Computed values

Within hybrid DFT (HSE06), YNiGa<sub>2</sub> in Cmcm (r2SCAN structure, axes a < c < b) is found to have a Sharvin conductance per unit area through the (001) plane of 0.326 ×10¹⁵ S/m², a Sharvin conductance per unit area through the (100) plane of 0.537 ×10¹⁵ S/m², a Sharvin conductance per unit area through the (010) plane of 0.343 ×10¹⁵ S/m², a Sharvin conductance per unit area through the (110) plane of 0.522 ×10¹⁵ S/m², a Sharvin conductance per unit area through the (101) plane of 0.499 ×10¹⁵ S/m² and a Sharvin conductance per unit area through the (011) plane of 0.377 ×10¹⁵ S/m².
Within r²SCAN ΔSCF on r²SCAN+rVV10 geometries, a surface Ti atom (bonded to 8 Si, and to Cl and Si of the adsorbate; 0.1 Å above the adsorbate-free surface's top heavy atom; one of 2 alike) beside reacted Si2Cl6 (split into Cl2Si2 (on Si and Ti), 3 × Cl (on Ti) and Cl (on Si and Ti)) on clean (001)-oriented C54 TiSi<sub>2</sub> surface (coverage 0.64 per nm²) (remark: its lab check passed, but had no case like this; the thin slab distorts; the surface is metastable, as it has a lower form; other products may be lower) is found to have a ΔBE(Ti 2p3/2) vs. the substrate peak of 0.80 eV, a ΔBE_initial(Ti 2p3/2) vs. substrate peak of 1.14 eV and a final-state contribution to the Ti 2p3/2 core-level shift relative to the substrate peak of -0.34 eV.
Within ωB97M-V/SMD//B3LYP-D4, transition state 2 for aqueous-phase rupture of the Si–N bond by H₂O with HF assistance in a Si(NH<sub>2</sub>)<sub>3</sub>-NH<sub>2</sub> cluster representing silicon nitride (3 further explicit waters, etchant at 1 mol/L, associative path; at this point: 2 H transfers) is found to have a WBI of the Si–N bond to the leaving group of 0.43, an IAO net charge q(Si) of the central atom of 1.71 e and a partial charge on the leaving nitrogen from intrinsic atomic orbital analysis of -0.77 e.
Within HSE06 on r²SCAN geometries, an O atom (bonded to 3 In and 1 Ga; 3.28 Å from the defect) at interstitial H (charge +1; as a hydroxyl; nearest metals In at 2.4 Å, In at 2.8 Å, In at 2.8 Å, In at 2.9 Å and Ga at 3.0 Å) in amorphous mixed oxide of indium, gallium and zinc in the atomic proportions 4:1:1 (remark: such values missed their lab check; a learned potential made the glass) is found to have a ¹⁷O quadrupolar coupling constant C_Q of 2.60 MHz.
When Cu (Fm-3m) is measured, the mean surface energy is 1.65 J/m² (solid-vapor). a (7 7 5)-oriented Cu surface in Fm-3m (unreconstructed, vicinal to (111)) was studied in RPBE on rescaled PBEsol geometries (remark: not checked against measurements), where its surface energy per unit area equals 1.2 J/m^2.
The Rh<sub>i</sub> defect in monoclinic HfO<sub>2</sub> (net spin 1 μB at charge +4 and 0 μB at charge +3) was studied in DFT (r2SCAN) (remark: an unsure charge correction; one charge would lose its carrier to a band; from an extrapolated curve; such values missed their lab check), where its relaxation energy in charge state +4, from the equilibrium geometry of charge state +3 equals 0.60 eV and its mean number of phonons emitted (Huang–Rhys factor) on relaxing in charge state +4 from the charge +3 geometry equals 13.
a regular Si-Si bond near the interface of Si4O5N2 on Si(001) (1.0 Å into the Si from interface 1, total charge 0, reaction: Si-Si + H2O → Si-OH + H-Si) was studied in DFT (r2SCAN) (remark: one path at one site in one model; only H's modes are counted; not checked against measurements), where its ZPE correction to E<sub>a</sub>,fwd with ordinary hydrogen (protium) equals -0.171 eV, its zero-point energy of the transition state minus that of the reactant state, with deuterium equals -0.121 eV, its zero-point contribution to the barrier of the back reaction with hydrogen equals -0.072 eV, its zero-point shift of the backward barrier, ²H equals -0.051 eV, its ΔE<sub>ZPE</sub> (reaction, H) equals -0.099 eV and its zero-point vibrational energy (ZPVE) correction to the energy of reaction, deuterium case equals -0.070 eV.
dissociative electron attachment to gas-phase CBrI<sub>2</sub> yielding CBrI⁻ + I was studied in r²SCAN-D4//ωB97X-D3(BJ) (remark: not checked against measurements), where its thermochemical onset at 0 K equals -0.33 eV.
Within ωB97M-V/SMD//B3LYP-D4, the aqueous cleavage of the Si-F bond of Si(OH)2F-F by OH⁻ (3 further explicit waters, etchant at 1 mol/L, associative path) (remark: this method missed its lab check) is found to have a ΔE‡_elec(gas) contribution to ΔG‡ (25 °C) of 59.2 kJ mol⁻¹, a continuum solvation contribution to the Gibbs energy of activation at 25 °C of -6.4 kJ mol⁻¹, a ZPE contribution to ΔG‡ at 25 °C of -5.0 kJ mol⁻¹, a thermal enthalpy contribution to the Gibbs free energy of activation at 25 °C of -4.7 kJ mol⁻¹ and a ΔG‡ − ΔH‡ at 25 °C (entropic term, −TΔS‡) of 11.0 kJ mol⁻¹.
Within ωB97M-V//r²SCAN+rVV10, the reaction O-Zr(NMe2)3* + H → O-Zr(NMe2)2(NMeCH2)* + H2 (hydrogen abstraction by a radical; following O-H* + Zr(NMe2)4 → O-Zr(NMe2)3* + HNMe2; the grafted Zr is bonded to one O and one OH of the surface) on α-cristobalite SiO<sub>2</sub>(101) surface with a single-silanol density of 4.9 nm⁻² (1.63 nm² cell) (remark: not checked against measurements) is found to have a precursor-state adsorption energy before reaction (negative = bound) of 0.19 eV, an E<sub>rxn</sub> (separated products vs. separated reactants) of -0.58 eV, a reaction energy to the adsorbed product state, referenced to the separated reactants, before desorption of -0.69 eV and an energy of desorption of the gaseous product of 0.11 eV.
SiClI on Si-terminated tetragonal MoSi<sub>2</sub>(112) was studied in rev-vdW-DF2, where its net adsorbate charge (Bader partitioning of the electron density) equals -0.13 e, its change in work function due to adsorption of one adsorbate per 1.24 nm² equals 0.29 eV and its top harmonic vibrational frequency of the adsorbed species equals 497 1/cm.
Within rev-vdW-DF2, CHNH adsorbed on Ni(111) (remark: this method missed its lab check) is found to have a formation energy relative to CH<sub>4</sub>(g), NH<sub>3</sub>(g) and H<sub>2</sub>(g) of 1.21 eV.
A vacancy of O next to a vacancy of Zn in InGaZnO4 in P2/m (with its cations ordered, on the O site with 2 Ga + 2 Zn neighbours at a mean 1.99 Å, net spin 0 μB at charge +2 and 1 μB at charge +1, in a metastable form at charge +1) was studied in DFT (r2SCAN) (remark: one charge is never the lowest (negative U); one charge would lose its carrier to a band; from an extrapolated curve; such barriers missed their lab check, and real ones can be far lower), where its classical electron capture barrier at charge +2 from the configuration coordinate diagram equals 0.30 eV, its Marcus electron-capture barrier, q = +2 equals 0.32 eV, its classical thermal barrier for hole capture from the 1D configuration-coordinate model, starting charge state +1 equals 0.09 eV and its Marcus-theory energy barrier to hole capture, initial charge +1 equals 0.15 eV.
the aqueous cleavage of the Si-O bond of Si(OSiH3)(OH)2-OSiH3 (a cluster model of SiO2) by water (helped by NH4⁺) (3 further explicit waters, etchant at 1 mol/L, associative path) was studied in ωB97M-V/C-PCM//B3LYP-D4 (remark: this method missed its lab check; the change with temperature is unreliable), where its log10 of the per-bond transition state theory rate in s⁻¹ at 80 °C in 1 M etchant equals -4.6.
Within HSE06+rVV10 on r²SCAN+rVV10 geometries, one Pt atom on free-standing monolayer 1H-MoS2 with O in place of one S of the upper face (where it lands from above, in a periodic sheet of 81 atoms) is found to have an ε<sub>HOMO</sub> relative to E<sub>vac</sub> on the atom's side of -6.09 eV and an energy of the lowest unoccupied state referenced to the atom-side vacuum level of -4.18 eV.
Within a mean-field microkinetic model on RPBE//rev-vdW-DF2 (worse than guessing on published processes), three-step thermal ALD of Mo on the Mo(110) surface with sequential Mo(CH<sub>2</sub>CHCHCH<sub>2</sub>)<sub>3</sub>, CH<sub>3</sub>CH<sub>2</sub>I and H<sub>2</sub> exposures (doses: 10 Pa for 2 s then 100 Pa for 10 s then 100 Pa for 10 s, with 5 s purges) (remark: this model missed its lab check; the precursor already loosens a ligand as it lands; the model has no sink for the precursor's carbon, so any that stays limits growth; no growth of Mo, with solid C favoured; that may be false, as this functional puts deposition too far uphill) is found to have a net number of Mo atoms deposited per unit area per cycle at 200 °C of 0.00 atoms/nm² and a net number of Mo atoms deposited per unit area per cycle at 300 °C of 0.00 atoms/nm².
A hydroxyl's O at interstitial H (charge +1) in a-InGaO (In:Ga = 1:1) was studied in LAK ΔSCF on r²SCAN geometries (remark: a learned potential made the glass; some sites include a lasting rearrangement of the glass), where its O 1s XPS BE shift variability between sites (1 SD, n = 16) equals 0.39 eV.
The etch step F2(g) → F (on the site's neighbour H) + F (on the site's own Si), with the surface's Si-H parted, which frees HF (the first reaction of F2 near the Si-C back bond of (*C)3SiH) on SiC (4H polytype, (0001) surface, each top Si singly H-terminated) (0.98 nm² cell) was studied in HSE06-D3(BJ)//r²SCAN+rVV10 with a ωB97M-V cluster correction (remark: not checked against measurements; on the hexagonally stacked one of this polytype's two terraces), where its relative energy of the product (separated reactants = 0) equals -7.31 eV.
Within transition-state theory with Eckart tunneling on r²SCAN-D4//ωB97X-D3(BJ), the gas-phase ligand exchange Si(CH3)4 + SiH2Cl2 → SiCl(CH3)3 + SiH2ClCH3 (remark: not checked against measurements) is found to have a log₁₀ of the rate coefficient in cm³ molecule⁻¹ s⁻¹ at 100 °C in the high-pressure limit of -46.3, a log₁₀ of the rate coefficient in cm³ molecule⁻¹ s⁻¹ at 200 °C in the high-pressure limit of -39.7, a log₁₀ of the rate coefficient in cm³ molecule⁻¹ s⁻¹ at 300 °C in the high-pressure limit of -35.3 and a log₁₀ of the rate coefficient in cm³ molecule⁻¹ s⁻¹ at 400 °C in the high-pressure limit of -32.2.
Within ωB97M-V//ωB97X-D3(BJ), the gas-phase ion-pair formation e⁻ + HfCl2(OtBu) → HfCl(OtBu)⁺ + Cl⁻ + e⁻ (remark: not checked against measurements) is found to have a thermochemical onset at 0 K of 8.23 eV.
Within LDA on r²SCAN+rVV10 geometries, an unsupported (110) nanosheet comprising 6 cationic layers of t-ZrO<sub>2</sub> (P42/nmc) (indexed on a 3.6 × 3.6 × 5.2 Å cell, with 1 HCl taken up on each face per 26 Å² cell) (remark: not checked against measurements; the film left that phase as it relaxed, and what it became depends on the search; sensitive to the arrangement of H) is found to have an absolute electrostatic potential energy difference between the vacuum regions on either side of the slab of 0.00 eV.
polar orthorhombic (Pca21) Hf0.5Zr0.5O2 with Si on 6.25% of the cation sites and uncompensated vacancies on 3.12% of the O sites (stress-free, one quasi-random Hf15Zr15Si2O62 cell, uniform polarization reversal through the tetragonal structure) was studied in HSE06 on r²SCAN+rVV10 geometries (remark: not checked against measurements; the polar phase is strongly distorted), where its activation barrier for ferroelectric switching equals 54.5 meV per formula unit.
Within r²SCAN+rVV10, the (10-10) 180° domain wall in R3c LiTaO<sub>3</sub> (the X wall, at +2% biaxial strain across the polar axis) is found to have a Li mean bond length (domain interior) of 2.188 Å, a Ta mean bond length (domain interior) of 1.994 Å, a mean bond distance around Li atoms at the domain wall of 2.215 Å, a mean bond distance around Ta atoms at the domain wall of 1.989 Å, a mean bond length of Li at the moving wall's transition state of 2.173 Å and a mean bond length of Ta at the moving wall's transition state of 1.988 Å.
The C<sub>i</sub>–S<sub>Si</sub> complex in Si (net spin 1 μB at charge +1 and 0 μB at charge 0) was studied in HISS (remark: the same atoms are lower as another defect; this method missed its lab check), where its (+/0) charge transition level above the VBM equals 0.36 eV and its (+/0) charge transition level below the CBM equals 1.06 eV.